DFT results

Compound & Functional & Shortest distance to an Ir atom at the transition state of the lowest-barrier hop [Å] & zTS − z_top(clean) for the lowest-barrier hop [Å] & Bader charge at the transition state for the most favourable hop [e] & Absolute value of the Hirshfeld-projected spin moment on the adatom, easiest-hop TS [μ_B] \\
\hline
single germanium atom on the (111) face of iridium & r²SCAN+rVV10 & 2.41 & 2.00 & 0.52 & 0.00 \\